DFT results

Q: What does optB88-vdW give for Tl incorporated on the In sublattice (Tl_In) (2-fold site) in In2SnBi2 intermetallic [C2/m] (sublattice concentration 1/12) (remark: doubtful)?
A: The N(E) within ~0.4 eV of E_F is 0.459 states/eV per atom.

Task: estimate the PBEsol result for Er incorporated on the Sc sublattice (Er_Sc) (13-fold site) in Sc3Fe4Ge2Si2 [Immm] (Er doping level: 16.7%) (remark: not the ground state).
Answer: N(E) within ~0.4 eV of E_F 1.071 states/eV per atom, degree of spin polarisation around E_F -44.84 %, total spin magnetic moment of the cell 14.22 μ_B and maximum spin magnetic moment on a single atom 2.634 μ_B

Q: What does r2SCAN+D3(BJ) give for HfTi2Te4Se2 [C2/c]?
A: The N(E) within ~0.4 eV of E_F is 0.391 states/eV per atom and the mixing enthalpy with respect to P-31c HfTi2Se6 and P-31c HfTi2Te6 is 8.759 meV per atom.

Q: What does SOGGA give for Pd incorporated on the Pt sublattice (Pd_Pt) (site 2 of 3) in La3Pt4 intermetallic [R-3] (sublattice concentration 1/16)?
A: The N(E) within ~0.4 eV of E_F is 0.505 states/eV per atom.

Task: estimate the PBEsol result for a neutral Mn vacancy (site 1 of 5) in TiMn3 [P3m1] (36-atom cell).
Answer: N(E) within ~0.4 eV of E_F 1.250 states/eV per atom, degree of spin polarisation around E_F 0.47 %, total spin magnetic moment of the cell 5.847 μ_B and maximum spin magnetic moment on a single atom 2.787 μ_B

Task: estimate the PBEsol result for Pd3In intermetallic [Pm-3m].
Answer: N(E) within ~0.4 eV of E_F 0.777 states/eV per atom, Hill shear modulus 46.97 GPa, VRH-averaged elastic modulus E 129.2 GPa, C11 203.0 GPa, C12 158.0 GPa and C44 76.48 GPa

Task: estimate the PBEsol result for Cd incorporated on the Ag sublattice (Cd_Ag) in SrPd4Ag intermetallic [F-43m] (Cd doping level: 12.5%).
Answer: N(E) within ~0.4 eV of E_F 0.614 states/eV per atom

Q: What does rev-vdW-DF2 give for the hafnium tantalum niobium carbide Hf2TaNb3C6 [P-3m1]?
A: The N(E) within ~0.4 eV of E_F is 0.308 states/eV per atom.

Q: What does r2SCAN+SOC give for a neutral vacant Pd site (Va_Pd) (8-fold site) in Hf3TiPd2 intermetallic [P4mm] (24-atom host supercell)?
A: The N(E) within ~0.4 eV of E_F is 0.735 states/eV per atom.

Task: estimate the vdW-DF result for Sn2Cd3SeTe4 [I4/mmm].
Answer: N(E) within ~0.4 eV of E_F 0.208 states/eV per atom

Task: estimate the r²SCAN result for a neutral Mo vacancy (14-fold site) in TaMo [P4/nmm] (32-atom cell).
Answer: N(E) within ~0.4 eV of E_F 0.780 states/eV per atom

Q: What does r²SCAN give for Mn3Ir4Ga intermetallic [Pmmm]?
A: The N(E) within ~0.4 eV of E_F is 0.738 states/eV per atom, the degree of spin polarisation around E_F is 26.74 % and the maximum spin magnetic moment on a single atom is 3.434 μ_B.

Task: estimate the vdW-DF3-opt1 result for Bi incorporated on the Se sublattice (Bi_Se) (next to 3 Ta) in zirconium tantalum selenide ZrTaSe4 [P-3m1] (sublattice concentration 1/16).
Answer: N(E) within ~0.4 eV of E_F 0.398 states/eV per atom

Task: estimate the r2SCAN+SOC result for a neutral H interstitial in Ta4Ru5Zn [P4/mmm] (40-atom cell).
Answer: N(E) within ~0.4 eV of E_F 0.717 states/eV per atom

Q: What does PBEsol give for Cd incorporated on the Ti sublattice (Cd_Ti) in titanium cobalt germanide TiCoGe [P31m] (sublattice concentration 1/9)?
A: The N(E) within ~0.4 eV of E_F is 0.795 states/eV per atom, the total spin magnetic moment of the cell is 0.000 μ_B and the maximum spin magnetic moment on a single atom is 0.000 μ_B.

Q: What does WC give for Ti3Ir2PdZnIn2 [Amm2]?
A: The N(E) within ~0.4 eV of E_F is 0.642 states/eV per atom.

Q: What does HSE06 give for the strontium magnesium zinc silicide Sr2MgZn4Si3 [P-4m2]?
A: The N(E) within ~0.4 eV of E_F is 0.201 states/eV per atom.

Task: estimate the WC result for a neutral Cr antisite on the Fe site (Cr_Fe) in chromium iron gallium nitride Cr2FeGaN [P4/mmm] (30-atom host supercell).
Answer: N(E) within ~0.4 eV of E_F 1.018 states/eV per atom, degree of spin polarisation around E_F -5.61 %, total spin magnetic moment of the cell 24.68 μ_B and maximum spin magnetic moment on a single atom 2.427 μ_B

Task: estimate the AM05 result for Ga incorporated on the Al sublattice (Ga_Al) in BaPd2Al intermetallic [R-3m] (sublattice concentration 1/8).
Answer: N(E) within ~0.4 eV of E_F 0.470 states/eV per atom

Q: What does r²SCAN give for a neutral Hf-on-Zr antisite in HfZrCTe [P-3m1] (32-atom cell)?
A: The N(E) within ~0.4 eV of E_F is 0.248 states/eV per atom.

Task: estimate the vdW-DF3-opt1 result for Sc7BiTe2Se2 [P1] (dopants on nearby sites).
Answer: N(E) within ~0.4 eV of E_F 0.909 states/eV per atom

Task: estimate the HSE12 result for Mg4Pd3In [P4/mmm].
Answer: N(E) within ~0.4 eV of E_F 0.281 states/eV per atom

Q: What does r²SCAN give for Zn incorporated on the Co sublattice (Zn_Co) in CrMn2Co intermetallic [Fm-3m] (sublattice concentration 1/8) (remark: doubtful)?
A: The N(E) within ~0.4 eV of E_F is 0.345 states/eV per atom, the degree of spin polarisation around E_F is 70.08 %, the total spin magnetic moment of the cell is 39 μ_B and the maximum spin magnetic moment on a single atom is 3.470 μ_B.

Q: What does r²SCAN give for a neutral vacant Ca site (Va_Ca) in Ca2Pt4Zn3Ga intermetallic [P-4m2] (30-atom host supercell)?
A: The N(E) within ~0.4 eV of E_F is 0.301 states/eV per atom.